| Crystal | Symmetry | Case | Functional | Remark | Result |
|---|---|---|---|---|---|
| TaReSi | P-62m | r2SCAN structure | DFT (PBEsol) | - | (ρ₀λ)_a, constant mean free path 20.5 ×10⁻¹⁶ Ω m²; resistivity–mean free path product for transport along c, constant-λ approximation 11.9 ×10⁻¹⁶ Ω m²; resistivity scaling figure of merit ρλ (constant-λ approximation, from orientation-averaged σ) 16.5 ×10⁻¹⁶ Ω m² |
| TiN(111) with θ(O) = 1 at the next N sites and θ(H) = 1/3 on top of the O | - | reaction O-H* + SiMe3(NMe2) → O-SiMe3* + HNMe2 (SiMe3(NMe2) = (dimethylamino)trimethylsilane), lateral cell area: 0.93 nm² | optB88-vdW//r2SCAN+rVV10 | r2SCAN+rVV10 missed its lab check on barriers; a higher saddle may lie on the way | transition-state energy relative to the adsorbed state 1.44 eV; apparent barrier (transition state vs. separated reactants) 0.11 eV |
| gaseous NbI5 | - | - | PBE0-D3(BJ) | - | magnitude of the electric dipole moment, μ 0.00 D; ε_HOMO -7.27 eV; calculated E_LUMO − E_HOMO 2.99 eV; zero-point vibrational energy (ZPVE) 8.9 kJ mol⁻¹; S⦵ at 298 K 475 J/(mol K) |
| CHCOH* → CCOH* + H* on Ru(10-11) | - | - | RPBE//rev-vdW-DF2 | not checked against measurements | ΔE_rxn (species adsorbed separately) -0.13 eV |
| CH3N(C)CH2CN(CH3)CH3* → CH3N(C)CH2CN(CH2)CH3* + H* on Ni(111) | - | - | harmonic transition-state theory on r2SCAN+rVV10//rev-vdW-DF2 | the same calculation in rev-vdW-DF2 missed its lab check on barriers | log10(k_f/s⁻¹) at 200 °C 6.0; log10(k_f/s⁻¹) at 300 °C 7.3; log10(k_f/s⁻¹) at 400 °C 8.2; log10(k_rev/s⁻¹) at 300 °C, per site at unit coverages 6.1 |
| Al2O3 | - | recoiling O atom, corundum structure, bonded to 4 Al, 190-atom cell at 0 K, kicked about 3° off [11-20], 24° from pointing at a bonded neighbour, on a line that passes 0.2 Å from the O atom 4.8 Å ahead | r2SCAN molecular dynamics | this method missed its lab check in oxides; from the kinematics of one head-on collision with a free atom | threshold H ion energy for any lasting displacement damage 184 eV; threshold He ion energy for any lasting displacement damage 64.0 eV; threshold B ion energy for any lasting displacement damage 42.6 eV; threshold F ion energy for any lasting displacement damage 41.3 eV; threshold Ar ion energy for any lasting displacement damage 50.2 eV; threshold As ion energy for any lasting displacement damage 70.7 eV |
| the reaction AlH3(N(CH3)3)* → AlH2(N(CH3)3)* + H* on Al/Ni-terminated NiAl(110) | - | - | optB88-vdW//rev-vdW-DF2 | the same calculation in rev-vdW-DF2 missed its lab check | intrinsic activation energy of the surface step, from the adsorbed reactant 0.12 eV; saddle-point energy with respect to the gaseous reactant -1.71 eV |
| the gas-phase dissociative electron attachment e⁻ + InH3 → InH2⁻ + H | - | - | B2GP-PLYP-D3(BJ)//ωB97X-D3(BJ) | not checked against measurements | minimum energy thermochemically required for the reaction at 0 K 1.63 eV |
| a-InGaZnO4 at a low density of 4.75 g/cm³ | - | O atom (bonded to 1 In, 1 Ga and 1 Zn at 1.82 to 2.10 Å) (the lower in coupling of 2 such), defect-free, melt-quenched sample 8 | HSE06 on r2SCAN geometries | such values missed their lab check; a learned potential made the glass | NQCC C_Q for ¹⁷O 5.61 MHz |
| periclase (magnesium oxide) | - | copper incorporated on the magnesium sublattice, q = -1, defect density 1×10²⁰ cm⁻³, without phonon-carrier scattering | HSE06 (partly with r2SCAN force constants) + T-matrix and Boltzmann transport | the same calculation in r2SCAN missed its lab check on dopants that give free carriers; the defect's scattering is probably a little low | phonon thermal conductivity at 300 K with defect-induced force-constant changes but no mass difference 45.8 W/m·K |
| vacuum-separated ZrO2 (111) slab containing 6 cation planes and constructed from the non-centrosymmetric orthorhombic structure (space group Pca2_1) | - | polar axis [001], (1×2) surface cell of 92 Å² with 2 × (OH⁻ adsorbed on the P+ surface, H⁺ on the P− surface) | one-shot HSE06 on r2SCAN+rVV10 orbitals and geometries | not checked against measurements; sensitive to the arrangement of H; the k-mesh can miss a band edge | bulk-based EA of the positively polarized surface 1.84 eV; electron affinity from the bulk CBM at the negative polar surface 1.58 eV |
| reaction Ru(Me-amd)(CO)* → Ru(CO)* + Me-amd* on Al-terminated RuAl(100) | - | Me-amd: N,N'-dimethylacetamidinate | harmonic transition-state theory on RPBE//rev-vdW-DF2 | a lower minimum than the products' lies just after the saddle | log10(k_rev/s⁻¹) at 300 °C, per site at unit coverages 2.1 |
| gas-phase reaction InI3 → InI2 + I | - | - | PBE0-D3(BJ) | - | In-I bond length to the leaving ligand in the reactant 2.639 Å; overall Wiberg-Mayer bond order between the leaving ligand and the rest of the complex 1.05; relaxed force constant (1/compliance constant) of the scissile bond 155 N/m; Σq_Bader over the atoms of the leaving ligand, reactant state -0.38 e; electronic dissociation energy to unrelaxed fragments 278 kJ mol⁻¹ |
| dissociation of adsorbed Cp into adsorbed cyclo[CCHCHCHCH] and an adsorbed H atom on the Si-terminated CoSi2(111) surface | - | - | optB88-vdW//rev-vdW-DF2 | not checked against measurements | ΔE_rxn (species adsorbed separately) -0.13 eV |
| NH2N/Mo(321) | - | - | rev-vdW-DF2 | - | net QTAIM charge on the adsorbate -0.83 e; ΔΦ upon adsorption (1 adsorbate per 1.11 nm²) -0.45 eV; top harmonic vibrational frequency of the adsorbed species 3403 cm-1 |
| N on O's site in amorphous In-Ga oxide (In:Ga = 3:1) | - | at an O site originally bonded to Ga at 1.93 Å, In at 2.14 Å, In at 2.16 Å, In at 2.27 Å, Fermi level at the conduction band minimum, against ½N2 and ½O2 | DD-PBE0 | a learned potential made the glass; not checked against measurements, and a related check on crystals missed; a single hole may be bound too weakly; one site in one model | defect formation energy E^f[X^q] for q = 0 4.76 eV |
| ruthenium monosilicide | Pm-3m | missing ruthenium atom | RPBE | the same calculation in r2SCAN missed its lab check on diffusion in compounds | diffusion barrier 3.65 eV; E_a of diffusion including the defect formation energy, stoichiometric compound at 300 °C 4.31 eV |
| rhodium aluminide | Pm-3m | freestanding 0.84-nm-thick (110)-oriented thin film, [001] transport, 4 ML slab, 300 K | PBEsol + non-self-consistent spin-orbit coupling on rescaled r2SCAN geometries | not checked against measurements | ballistic-limit G/W (chemical potential shift Δμ = -0.2 eV) 7.80 G₀/nm; ballistic-limit G/W (chemical potential shift Δμ = -0.1 eV) 7.96 G₀/nm; ballistic-limit G/W (chemical potential shift Δμ = +0.1 eV) 7.70 G₀/nm; ballistic-limit G/W (chemical potential shift Δμ = +0.2 eV) 7.68 G₀/nm |
| Ti(NMe2)4 adsorbed on Si(100)-(2×1), with one Cl on each dimer atom | - | molecular adsorption, coverage 0.85 nm⁻² | HSE06-D3//r2SCAN+rVV10 | not checked against measurements; the gap nearly closes, so it's sensitive to the cell and method | E_slab+ads − E_slab − E_ads,free -0.64 eV |
| Sr (single atom) / free-standing pristine 1L GaS | - | - | rev-vdW-DF2 on r2SCAN+rVV10 geometries | not checked against measurements; a trap on the path costs more to leave | energy barrier for passing through the monolayer from the landing site 3.19 eV |
| a-SiC:H (42 at.% H, Si40C44H60) | - | reaction Si-Si + H2O → Si-OH + H-Si of one molecule with one Si-Si bond, at one 2.49 Å bond picked for a low product, with the attacked Si bonded to 1 H, 2 C and 1 Si, and the leaving Si to 3 C and 1 Si at angles of 98°, 107° and 135° to the bond, in the product | r2SCAN+rVV10 | the glass is a bond-switching model | separation between the attacked Si and the departing Si 3.91 Å; d(Si–O) between the attacked atom and the O from the molecule 1.66 Å; distance between the attacking molecule's oxygen and the transferring hydrogen 2.32 Å; distance between the leaving-group silicon and the transferring hydrogen 1.46 Å |
| SiF* adlayer on HfSi(210) (Si termination, b < c < a) | - | simulation cell of 1.07 nm² in the surface plane | rev-vdW-DF2 | at best metastable in rev-vdW-DF2 | WF at 0.9 per nm² 4.63 eV; mean Bader charge per adsorbate at 0.9 per nm² -0.51 e |
| gas-phase ion-pair formation e⁻ + SiMeEt → SiMe⁺ + C2H5⁻ + e⁻ | - | - | B2GP-PLYP-D3(BJ)//ωB97X-D3(BJ) | not checked against measurements | minimum energy thermochemically required for the reaction at 0 K 10.20 eV |
| germanium | Fd-3m | interstitial hydrogen atom at a pure-edge Lomer dislocation, Burgers vector 1/2⟨110⟩, line along ⟨110⟩, glide plane (001), core structure: 5/7 ring, one defect per 16.1 Å of line | HSE06 on r2SCAN geometries | not checked against measurements; an electronic state is unsure; the crystal between the cell's cores is strongly sheared | stable q (core site, E_F 12% of the way from VBM to CBM) 0.00 e; most stable charge state in the bulk with the Fermi level 12% of the way up the gap 1 e; +1/-1 charge-state transition energy in the bulk crystal, away from the dislocation, referenced to the bulk valence band edge 0.47 eV |
| molybdenum phosphide | P-6m2 | freestanding 1.12-nm-thick (10-10)-oriented thin film, asymmetric slab of 8 atomic layers, ordered F adlayer of 9.7 atoms/nm² on the P-terminated top surface, T = 300 K, transport along [0001] | DFT (r2SCAN) | not checked against measurements | ballistic-limit G/W (chemical potential shift Δμ = -0.2 eV) 9.70 G₀/nm; ballistic-limit G/W (chemical potential shift Δμ = -0.1 eV) 7.42 G₀/nm; ballistic-limit G/W (chemical potential shift Δμ = +0.1 eV) 7.60 G₀/nm; ballistic-limit G/W (chemical potential shift Δμ = +0.2 eV) 7.81 G₀/nm |
| aqueous cleavage of the Si-O bond of SiH(OH)2-OSiH3 (a cluster model of hydrogen silsesquioxane) by water (helped by H3PO4) | - | 3 added explicit waters, c(etchant) = 1 mol/L, along the associative path | LC-ωPBE-D3(BJ)/SMD//B3LYP-D4 | this method missed its lab check | free energy of the pre-reaction complex with respect to the isolated reactants at 25 °C 11.2 kJ mol⁻¹; G_rel of the 1st intermediate (adduct, T = 25 °C, referenced to separated reactants) 58.8 kJ mol⁻¹; ΔG(IM2) relative to isolated reactants (adduct, T = 25 °C) 78.3 kJ mol⁻¹; relative Gibbs energy of the post-reaction complex (25 °C, separated reactants as zero) 34.3 kJ mol⁻¹ |
| β-Si3N4 (0001) facet functionalized with NH2 at 6.0/nm² and NH at 6.0/nm² | - | C atom (in C2H11AlHfN3; bonded to 3 H and Al; C-Al 2.00 Å) of the adsorbed product of the step Hf-N-H* + AlMe3 → Hf-N-AlMe2* + CH4 (earlier: HfCl4 binds at N-H and loses Cl as HCl, then NH3 replaces the grafted group's Cl with NH2, releasing HCl (three times)), coverage = 0.67/nm2 | r2SCAN ΔSCF on r2SCAN+rVV10 geometries | not checked against measurements; the product may have lower forms | C 1s XPS chemical shift vs. gas-phase Al(CH3)3 (its C bonded to 3 H and Al) -2.39 eV; initial-state component of the C 1s chemical shift with respect to C with one Al and 3 H neighbours in trimethylaluminium vapour -1.28 eV; final-state (screening) part of the C 1s shift (relative to C bonded to 3 H and Al in gaseous AlMe3) -1.11 eV |
| C-type yttrium oxide | - | silicon incorporated on the yttrium sublattice, most favourable atomic arrangement for each defect charge | DFT (r2SCAN) | not checked against measurements | lowest principal value of the defect elastic dipole, q = +1, Fermi energy at the valence-band maximum (expansion positive) -13.5 eV; middle eigenvalue of the elastic dipole tensor, charge state +1, E_F at the valence band maximum (positive for lattice expansion) -12.8 eV; maximum eigenvalue of the elastic dipole tensor P_ij for q = +1 and E_F = E_VBM (positive = expansive) -8.2 eV |
| HCHO_ads → CH2_ads + O_ads on silicon-terminated tetragonal MoSi2(112) | - | - | optB88-vdW//rev-vdW-DF2 | the same calculation in rev-vdW-DF2 missed its lab check; the surface itself rearranges | intrinsic activation energy of the surface step, from the adsorbed reactant 0.83 eV; saddle-point energy with respect to the gaseous reactant -0.99 eV |
| [NiCl(H2O)5]+ in water | - | octahedral, S = 1 | ωB97M-V/SMD//B3LYP-D4 with no outer waters | - | ε_HOMO -9.891 eV; E_LUMO (possibly a diffuse state) 0.467 eV; continuum solvation energy -339.9 kJ mol⁻¹; dipole moment μ about the centre of mass 9.10 D |
| C6* ring-to-chain transformation on the (211) surface of iridium | - | chain-C6: a chain of bare carbon atoms, ring-C6: a ring of bare carbon atoms | harmonic transition-state theory on rev-vdW-DF2 | this method missed its lab check on barriers | log10(k_f/s⁻¹) at 200 °C 4.7; log10(k_f/s⁻¹) at 300 °C 6.2; log10(k_f/s⁻¹) at 400 °C 7.2; log10(k_rev/s⁻¹) at 300 °C -6.1 |
| amorphous indium gallium oxide with an atomic In:Ga ratio of 1:2 | - | O atom (bonded to 3 Ga; 2.64 Å from the defect) at interstitial H (charge +1; as a hydroxyl; nearest metals Ga at 2.3 Å, In at 2.5 Å, In at 2.5 Å, Ga at 2.7 Å and Ga at 2.9 Å) | HSE06 on r2SCAN geometries | such values missed their lab check; a learned potential made the glass | NQCC C_Q for ¹⁷O 5.33 MHz |